Simulation summary

## AgCrO2F2 (P21/m)
r²SCAN+U results
mean Ag Bader volume: 17.3 Å^3
mean Cr Bader volume: 6.6 Å^3
mean O Bader volume: 12.9 Å^3
mean F Bader volume: 12.5 Å^3

## Na2CeMnCl8 (P2/m)
r²SCAN+U+rVV10 results
mean Na Bader volume: 9.1 Å^3
mean Ce Bader volume: 17.8 Å^3
mean Mn Bader volume: 11.7 Å^3
mean Cl Bader volume: 32.6 Å^3

## RaAg6Se4 (I4/mmm)
r²SCAN results
mean Ag Bader volume: 20.4 Å^3
mean Ra Bader volume: 31.4 Å^3
mean Se Bader volume: 26.7 Å^3

## Sr3InAlO6 (R-3c)
r²SCAN results
mean Sr Bader volume: 16.0 Å^3
mean In Bader volume: 13.1 Å^3
mean Al Bader volume: 3.3 Å^3
mean O Bader volume: 14.0 Å^3

## Yb5Co4Ge10 (P4/mbm)
r²SCAN results
mean Yb Bader volume: 15.2 Å^3
mean Co Bader volume: 14.2 Å^3
mean Ge Bader volume: 20.0 Å^3

## V2PtC (P63/mmc)
r²SCAN results
mean V Bader volume: 8.6 Å^3
mean Pt Bader volume: 19.5 Å^3
mean C Bader volume: 10.2 Å^3

## La2Rh4SnSb3 (P-4m2)
r²SCAN results
mean La Bader volume: 22.4 Å^3
mean Rh Bader volume: 21.2 Å^3
mean Sn Bader volume: 20.0 Å^3
mean Sb Bader volume: 22.5 Å^3

## Zr2GeSiSe2 (P-4m2)
r²SCAN results
mean Zr Bader volume: 13.7 Å^3
mean Ge Bader volume: 19.3 Å^3
mean Si Bader volume: 18.3 Å^3
mean Se Bader volume: 24.4 Å^3

## YRuIrP2 (I-4m2)
r²SCAN results
mean Y Bader volume: 14.0 Å^3
mean Ru Bader volume: 15.7 Å^3
mean Ir Bader volume: 18.1 Å^3
mean P Bader volume: 14.8 Å^3

## C9H8N2O7S (P-1)
r²SCAN+rVV10 results
mean C Bader volume: 9.2 Å^3
mean H Bader volume: 3.4 Å^3
mean O Bader volume: 16.3 Å^3
mean N Bader volume: 10.0 Å^3
mean S Bader volume: 4.9 Å^3

## HoV6Sn6 (P6/mmm)
r²SCAN results
mean Ho Bader volume: 16.3 Å^3
mean V Bader volume: 13.0 Å^3
mean Sn Bader volume: 24.1 Å^3

## BaZnH4 (I41/amd)
r²SCAN results
mean Ba Bader volume: 26.6 Å^3
mean Zn Bader volume: 16.6 Å^3
mean H Bader volume: 10.1 Å^3

## SrCuCrSe3 (Cmcm)
r²SCAN results
mean Sr Bader volume: 18.7 Å^3
mean Cu Bader volume: 13.0 Å^3
mean Cr Bader volume: 11.4 Å^3
mean Se Bader volume: 28.3 Å^3

## Ba7Rh(BO3)6 (R-3)
r²SCAN results
mean Ba Bader volume: 24.0 Å^3
mean Rh Bader volume: 11.5 Å^3
mean B Bader volume: 1.7 Å^3
mean O Bader volume: 15.5 Å^3

## Sc3Ni2PdSn3 (P-62m)
r²SCAN results
mean Sc Bader volume: 11.5 Å^3
mean Ni Bader volume: 19.9 Å^3
mean Pd Bader volume: 20.2 Å^3
mean Sn Bader volume: 23.5 Å^3

## Pd4CuSb (Cmmm)
r²SCAN results
mean Pd Bader volume: 16.2 Å^3
mean Cu Bader volume: 11.3 Å^3
mean Sb Bader volume: 15.9 Å^3

## KNa2Tl3Br6 (C2/m)
r²SCAN+rVV10 results
mean K Bader volume: 20.8 Å^3
mean Na Bader volume: 10.0 Å^3
mean Tl Bader volume: 32.7 Å^3
mean Br Bader volume: 41.3 Å^3

## BaNi2Al9 (P6/mmm)
r²SCAN results
mean Ba Bader volume: 27.0 Å^3
mean Ni Bader volume: 32.1 Å^3
mean Al Bader volume: 13.6 Å^3

## VW6Mo5 (Immm)
r²SCAN results
mean V Bader volume: 10.2 Å^3
mean W Bader volume: 16.9 Å^3
mean Mo Bader volume: 15.0 Å^3

## CaSiF6·2H2O (P21/c)
r²SCAN results
mean Ca Bader volume: 11.5 Å^3
mean H Bader volume: 1.9 Å^3
mean Si Bader volume: 2.3 Å^3
mean O Bader volume: 15.5 Å^3
mean F Bader volume: 13.6 Å^3

## LaPdSn (P-62m)
r²SCAN results
mean La Bader volume: 22.4 Å^3
mean Pd Bader volume: 23.8 Å^3
mean Sn Bader volume: 25.9 Å^3

## Na3YbSi2O7 (P63/m)
r²SCAN results
mean Na Bader volume: 9.2 Å^3
mean Yb Bader volume: 12.5 Å^3
mean Si Bader volume: 2.8 Å^3
mean O Bader volume: 17.8 Å^3

## YSc3Se6 (P21/m)
r²SCAN results
mean Y Bader volume: 15.1 Å^3
mean Sc Bader volume: 10.9 Å^3
mean Se Bader volume: 31.7 Å^3

## CrPt2Si3 (Pmc21)
r²SCAN results
mean Cr Bader volume: 10.3 Å^3
mean Pt Bader volume: 19.4 Å^3
mean Si Bader volume: 11.4 Å^3